DFT results

| crystal | space group | system | theory | remark | result |
|---|---|---|---|---|---|
| the reaction cyclo[C(CHC)CHCHCHCHCH]* → cyclo[C(CHC)CHCCHCHCH]* + H* on Ru(10-11) | - | - | harmonic transition-state theory on optB88-vdW//rev-vdW-DF2 | the same calculation in rev-vdW-DF2 missed its lab check on barriers | lg(k_fwd/s⁻¹) at 200 °C 4.8; lg(k_fwd/s⁻¹) at 300 °C 6.3; lg(k_fwd/s⁻¹) at 400 °C 7.3; log10 of the site-normalized backward rate constant in s⁻¹ at unit coverages, 300 °C 8.0 |
| interstitial H in amorphous In-Ga-Zn oxide (In:Ga:Zn = 3:2:1) | - | mean over 4 sites with 1 In + 1 Ga around the site | HSE06 | a learned potential made the glass; not checked against measurements; in r2SCAN it would probably ionise first at some sites | lowest elementary-step migration energy of metal-bound H to another metal, charge -1 0.89 eV |
| zinc-blende gallium monophosphide | F-43m | B at an interstitial site, ground-state configuration along the migration path | r2SCAN | not checked against measurements | V_rel (q = +1, EF = VBM) 16.4 Å^3; relaxation volume in charge state +1 with the Fermi level at the conduction band minimum 13.4 Å^3 |
| interstitial Mg atom in amorphous hydrogenated silicon carbonitride, a-SiCN:H, containing 39 at.% H | - | charge: 0, configurational average over supercells | r2SCAN | the glass is a bond-switching model | Bader charge of Mg at the migration saddle point 1.08 e; net spin moment at the migration saddle point 0 Bohr magnetons; minimum Mg–neighbour separation at the saddle point of the migration path 1.94 angstrom; E_strain of the glass (transition state of migration) 3.24 eV |
| monoclinic HfO2 | P21/c | Cd on Hf's site | r2SCAN | - | nearest-neighbour distance dNN of Cd (neighbour: O), charge 0 2.17 angstrom; off-center displacement of Cd (charge state 0) 0.20 angstrom; nearest-neighbour distance dNN of Cd (neighbour: O), charge -1 2.16 angstrom; off-center displacement of Cd (charge state -1) 0.08 angstrom |
| gas-phase reaction Sc(OtBu)3 → Sc(OH)(OtBu)2 + Me2C=CH2 | - | - | CCSD(T)//PBE0-D3(BJ) | not checked against measurements | heat of reaction at 298 K (ΔH, negative if exothermic) 69.9 kJ mol⁻¹ |
| low-density a-InGaZnO4 model with ρ = 5.24 g·cm⁻³ | - | In atom (neighbours O at 2.09, 2.10, 2.15, 2.28, 2.34 and 2.40 Å; nearest metal Zn at 3.17 Å; 2.78 Å from the defect) at interstitial H (charge +1; as a hydroxyl; nearest metals Zn at 2.5 Å, Zn at 2.5 Å, In at 2.8 Å, In at 2.8 Å and Ga at 2.9 Å) | r2SCAN | such values missed their lab check, which had only other elements; a learned potential made the glass; includes a lasting rearrangement of the glass | ¹¹⁵In nuclear quadrupole coupling constant (C_Q) -242 MHz; η (EFG) 0.86 |
| dissociation of aqueous [Cu(C4H4O6)(H2O)3] into H⁺ and [Cu(C4H3O6)(H2O)3]⁻ | - | ligand, in any protonation state: L-tartrate | ωB97M-V/C-PCM//B3LYP-D4 with no outer waters and a literature proton hydration energy | the same calculation in ωB97M-V/SMD missed its lab check | −log₁₀ Ka (T = 25 °C) 9.5 |
| Σ5 (310)[001] symmetric tilt coincidence-site-lattice boundary in CsCl-type NiAl with W occupying the Al site | - | most stable site, solute coverage of 1 atom per 0.78 nm² | r2SCAN | - | nearest Ni neighbor distance of the W solute 2.43 angstrom; nearest Al neighbor distance of the W solute 2.83 angstrom; Voronoi cell volume of the W solute 12.6 Å^3 |
| gaseous WSCl2 | - | name: dichlorosulfidotungsten | binary-encounter-Bethe (BEB) theory on Hartree-Fock orbitals with an ωB97M-V threshold | not checked against measurements; Hartree-Fock's electronic state may differ from DFT's; a ground state's spin is unsure | maximum total electron ionization cross section σ_max 13.7 Å²; electron energy at the ionization cross section maximum 69 eV |
| stepped 4H-SiC(0001) (bilayer steps, H-covered) | - | band of the bend of CH bonded to three Si (4 modes per cell) at the reacting site before the step H* + H* → H2(g) (at two neighbouring atoms of a step's edge (C-H and C-H); with very narrow terraces), computational cell 2.6 nm² in area | PBEsol | not checked against measurements | surface-normal component of the infrared intensity per cell 24 km/mol |
| Al(111) whose terrace holds 0.9 Cl atoms per nm² | - | etch step *Al + *Cl → AlCl(g) (the Al is an adatom, and takes Cl from the terrace), periodic surface cell, 1.10 nm² in area | r²SCAN+rVV10 | the saddle may be that of another motion | ΔE_ZPE for the activation barrier -0.01 eV |
| MgBr2⁺ + MgBr2⁻ pair formation from an isolated [MgBr2]2 molecule under electron impact | - | - | r²SCAN-D4//ωB97X-D3(BJ) | not checked against measurements | thermodynamic energy threshold E_thr at 0 K 10.58 eV |
| O solute at the Σ9 (111)/(-1-15)[1-10] asymmetric tilt GB in fcc Cu | - | A = 1.00 nm² per solute | RPBE | only its sign in r2SCAN was checked against measurements | change in ideal work of separation per segregant atom, Rice-Wang thermodynamic model, segregant at its most favourable site on either fracture surface (negative if embrittling) -1.38 eV |
| Si(100)-(2×1), with one H on each dimer atom | - | gain peak (mostly the C-C stretch of CH bonded to two C and Ru; the higher in wavenumber of 2 such) in the infrared difference spectrum (after less before, reacting groups only, field normal to the surface, 20 cm-1 line width) of the step Si-H* + RuCp2 → Si-Ru(C5H5)* + CpH, 1.2 nm² cell | r²SCAN+rVV10 | the product may have lower forms | vibrational frequency in the harmonic approximation 1370 cm^-1 |
| monoclinic HfO2, space group P21/c, doped with strontium (9.38% of cation sites) and containing 4.69% compensating oxygen vacancies | - | zero stress, one Hf29Sr3O61 special quasirandom structure (SQS) | r²SCAN+rVV10 | not checked against measurements; the polar phase is strongly distorted | energy referenced to the polar Pca21 structure -44.5 meV per formula unit |
| wurtzite ZnO doped with 8.33% Cd on the cation sites | - | zero stress, one Zn44Cd4O48 special quasirandom structure (SQS) | r²SCAN+rVV10 | this method missed its lab check | in-plane optical dielectric constant (perpendicular to c) 4.59; electronic dielectric constant along [0001] 4.64 |
| Ir/TiN/Ir sandwich with fcc (111) metal and a 7-plane, Ti-terminated B1 TiN(111) interlayer | - | stacking sequence from the bottom, 16:13:16 surface-cell match, coherency strain at most 0.5%, relative azimuthal rotation of close-packed rows between neighbours 14° then 14°, twin relationship between the leads | r²SCAN + Landauer transport | this method missed its lab check on sharp joins of pure metals; an idealized interface | specific resistance 1.80 fΩ m²; mean electron reflectance 77.2 %; ballistic Landauer conductance per unit area 0.4279 ×10¹⁵ S/m² |
| gas-phase reaction [AgBr]2 → 2 AgBr | - | - | r²SCAN-D4//PBE0-D3(BJ) | not checked against measurements | dissociation enthalpy at 298 K 190.2 kJ mol⁻¹ |
| gas-phase conversion of Hf(CH3O)4 to Hf(CH3O)3(SiH3) via silylation by SiH4 with release of CH3OH | - | - | PW6B95-D3(BJ)//ωB97X-D3(BJ) | not checked against measurements; the saddle lies below the separated products | enthalpy of activation at 298 K (singlet pathway, from separated reactants) 147.4 kJ mol⁻¹ |
| CH2C(O)CHC(CH)O* → CH2C(O)CHC(C)O* + H* on Rh(211) | - | - | harmonic transition-state theory on rev-vdW-DF2 | this method missed its lab check on barriers | lg(k_fwd/s⁻¹) at 200 °C 8.3; lg(k_fwd/s⁻¹) at 300 °C 9.2; lg(k_fwd/s⁻¹) at 400 °C 9.8; log10 of the site-normalized backward rate constant in s⁻¹ at unit coverages, 300 °C 5.6 |
| bare bixbyite In2O3(111) | - | reaction InCl3(CO)* + CO(g) → InCl3(CO)2* at a top In atom (originally bonded to 5 O), 1.78 nm² cell | ωB97M-V//r²SCAN+rVV10 | not checked against measurements; a state may be metastable | reaction energy of the ligand's uptake -0.18 eV |
| uncovered Mo(110) compared with a NH2/NH3 (3:1)-terminated AlN(0001) surface, one group per top Al atom | - | initial uptake of MoO2Cl2 after the inhibitor 3-hexyne (100 Pa; a layer with a one-molecule gap in each cell wherever it stays), gas-phase precursor at a pressure of 10 Pa | transition-state theory on rev-vdW-DF2//r²SCAN+rVV10 (no better than guessing on published processes) | this method missed its lab check on sticking probabilities; first steps on ideal surfaces, not a film's selectivity; the limits are for a further step that takes 1 s or no time; this approach missed its lab check on selectivity; uptake on AlN is rough; uptake on Mo(110) may be too high | lower bound on the base-10 logarithm of the uptake rate on Mo(110) relative to AlN at 250 °C 3.9; lower bound on the base-10 logarithm of the uptake rate on Mo(110) relative to AlN at 400 °C 4.4; lower bound on the base-10 logarithm of the uptake rate on Mo(110) relative to AlN at 550 °C 4.6; upper bound on log10 of the uptake-rate ratio, Mo(110) to AlN, at 250 °C 7.1; upper bound on log10 of the uptake-rate ratio, Mo(110) to AlN, at 400 °C 6.8; upper bound on log10 of the uptake-rate ratio, Mo(110) to AlN, at 550 °C 6.6 |
| Er-doped polar orthorhombic ZrO2 (Pca2₁) with Er on 6.25% of cation sites and charge-compensating vacancies on 1.56% of O sites | - | stress-free, single Zr30Er2O63 special quasirandom structure, collective polarization reversal through the Pbcm intermediate with oxygen crossing the cation planes | HSE06 on r²SCAN+rVV10 geometries | 4f levels left out | calculated E_gap (at the transition state) 4.60 eV |